crystal	space group	theory	me* [m_e]
SrLiAs	P-6m2, #187	HISS+SOC	0.69
NaLiHgSiSe4	I-4, #82	HSE06	0.20